First-principles data

* Ag₃In₃SnSb [No. 25], -2.4% uniaxial strain along [010]: PBEsol (remark: doubtful) strain energy 3.361 meV per atom
* Rb₂Ni₃Ge₅O₁₄ [No. 2]: r2SCAN net spin moment 0.25 μ_B/atom
* SrSnTi2O6 [P4/mmm]: LAK calculated minimum direct band gap 2.032 eV
* GaAl₂P₂As [No. 44]: r2SCAN+D3(BJ) calculated minimum direct band gap 1.991 eV